Calculated properties

SrTaIr (P4/nmm)
functional: PBEsol
DOS within ~0.2 eV of EF: 0.725 states/eV per atom
modulus of rigidity (Hill average): 32.83 GPa
Hill Young's modulus EH: 84.16 GPa
C11: 166.7 GPa
C12: 70.35 GPa
C13: 42.78 GPa

ZnNi2Si2 (I4/mmm)
functional: WC
DOS within ~0.2 eV of EF: 0.488 states/eV per atom

NbFe4Pd (F-43m)
functional: r2SCAN
DOS within ~0.2 eV of EF: 0.589 states/eV per atom
spin polarisation in the vicinity of the Fermi level: -35.76 %
largest local spin magnetic moment μ_spin: 2.635 μB

LaPdGaN (P4/nmm)
functional: LDA
DOS within ~0.2 eV of EF: 0.312 states/eV per atom

VSiW (I4mm)
functional: WC
DOS within ~0.2 eV of EF: 0.844 states/eV per atom
mean Fermi speed: 3.643 10⁵ m/s

RhNiP (P4/nmm)
functional: vdW-DF3-opt1
DOS within ~0.2 eV of EF: 0.137 states/eV per atom

In2SnBi2 (C2/m)
functional: rev-vdW-DF2
remark: doubtful
DOS within ~0.2 eV of EF: 0.511 states/eV per atom

Ti3C2N (P-3m1), keeping the Zr3C2N lattice
functional: r2SCAN+SOC
DOS within ~0.2 eV of EF: 0.296 states/eV per atom

WNi6Zn (P4/mmm), +1% biaxial strain in the (001) plane
functional: HSE06
DOS within ~0.2 eV of EF: 0.195 states/eV per atom
strain energy per atom: 2.059 meV atom⁻¹
⟨σ∥⟩ (tension positive): 2.942 GPa

ZrRu4Zn2Ge (P4/mmm)
functional: HSE06
DOS within ~0.2 eV of EF: 0.640 states/eV per atom

Au2ZnSnSTe3 (Cm)
functional: PBEsol
DOS within ~0.2 eV of EF: 0.216 states/eV per atom

TiTaNbIr (F-43m), -1.5% (001) biaxial strain
functional: r2SCAN
DOS within ~0.2 eV of EF: 0.720 states/eV per atom
mean Fermi speed: 3.657 10⁵ m/s
strain energy per atom: 8.396 meV atom⁻¹
⟨σ∥⟩ (tension positive): -5.736 GPa

Mo3Nb (Cmcm), on the lattice of Ta3Nb
functional: optB86b-vdW
DOS within ~0.2 eV of EF: 0.533 states/eV per atom

Ti3Ir2Pd (P4/mmm)
functional: HSE06
DOS within ~0.2 eV of EF: 0.757 states/eV per atom

Hf2GaN (P63/mmc)
functional: MS1
DOS within ~0.2 eV of EF: 0.281 states/eV per atom

NbMoN (P31m)
functional: WC
DOS within ~0.2 eV of EF: 0.636 states/eV per atom

eta-AuSn4 (Ccce), uniaxial strain ε = +3% along [100]
functional: PBEsol+SOC
DOS within ~0.2 eV of EF: 0.473 states/eV per atom

HfVP (P-62m)
functional: LDA
DOS within ~0.2 eV of EF: 1.232 states/eV per atom
largest local spin magnetic moment μ_spin: 0.000 μB

CuSn2 (Fm-3m), keeping the IrSn2 lattice
functional: mBEEF
remark: doubtful
DOS within ~0.2 eV of EF: 0.454 states/eV per atom
mean Fermi speed: 11.26 10⁵ m/s

Zr2AgCd (P4/mmm)
functional: HSE06
DOS within ~0.2 eV of EF: 0.927 states/eV per atom
mean Fermi speed: 4.172 10⁵ m/s
C11: 85.25 GPa
C12: 115.8 GPa
C13: 80.30 GPa
C33: 149.1 GPa

ZrTe2 (R-3m)
functional: r2SCAN+D3(BJ)
DOS within ~0.2 eV of EF: 0.254 states/eV per atom

Mn2RhB2 (Cmmm), shear strain of +4.5% between the [010] and [001] directions
functional: HSE12s
DOS within ~0.2 eV of EF: 0.224 states/eV per atom
spin polarisation in the vicinity of the Fermi level: 8.64 %
largest local spin magnetic moment μ_spin: 4.129 μB

SbRh3 (Pm-3m), +1.2% (001) biaxial strain
functional: HISS
DOS within ~0.2 eV of EF: 0.211 states/eV per atom
mean Fermi speed: 5.128 10⁵ m/s
strain energy per atom: 5.269 meV atom⁻¹
⟨σ∥⟩ (tension positive): 4.708 GPa

MgNiP (P63/mmc)
functional: HSE06
DOS within ~0.2 eV of EF: 0.431 states/eV per atom